compound, space group, method, remark, ΔH_mix relative to Cd2SPo (I-42d) and Cd2SePo (I-42d) [meV/atom]
Cd4SeSPo2, I-4, Hartree-Fock, doubtful: it includes the strain energy of another functional's geometry, 0.511